First-principles data

optB88-vdW//rev-vdW-DF2 predicts that the surface reaction MoCl5_ads → MoCl4_ads + Cl_ads on Mo(110) with 10.7 × 10¹⁴ cm⁻² of preadsorbed O (A = 1.12 nm²) (remark: the same calculation in rev-vdW-DF2 missed its lab check on clean surfaces' barriers; the layer has a lower arrangement that the search missed; the layer rearranges into a higher form than its reference, and a lower one may exist; further bonds break past the saddle) has an energy of the transition state relative to the gas-phase reactant of -2.11 eV.
RPBE//rev-vdW-DF2 gives the surface reaction CH3CH2OH_ads → CH3CHOH_ads + H_ads on Ir(111) with 11.6 × 10¹⁴ cm⁻² of preadsorbed F (A = 1.03 nm²) (remark: any barrier to entering the layer is left out) an energy of the transition state relative to the gas-phase reactant of -0.11 eV.
rev-vdW-DF2 predicts that the surface reaction HCOOH(ads) → HCO(ads) + OH(ads) on CO-covered Ru(0001) (9.8 CO per nm²) (A = 1.02 nm²) (remark: this method missed its lab check on clean surfaces' barriers; the barrier may be too high, as the path starts above the reactants' lowest state; any barrier to entering the layer is left out) has an energy of the transition state relative to the gas-phase reactant of -0.12 eV.
r2SCAN+rVV10//rev-vdW-DF2 gives the reaction RhH(CO)4* → RhH(CO)3* + CO* on Rh(111) (remark: the same calculation in rev-vdW-DF2 missed its lab check; the barrier may be far too high, as the path may not begin at the reactant's lowest pose; it probably has a faster way to split; the slab's lower magnetic state isn't used) an energy of the transition state relative to the gas-phase reactant of -4.15 eV.
optB88-vdW//rev-vdW-DF2 gives hydrogen transfer to the surface (SiH3Cl* → SiH2Cl* + H*) on tetragonal MoSi2(112) with Si termination and an initial Si adatom density of 16.9 nm⁻² (A = 1.24 nm²) (remark: the same calculation in rev-vdW-DF2 missed its lab check on clean surfaces' barriers; the layer has a lower arrangement that the search missed; the surface itself rearranges; counts from the reactant's rearranged layer) an energy of the transition state relative to the gas-phase reactant of -0.09 eV and an energy of the transition state less that on the clean surface, both relative to the gas of -0.10 eV.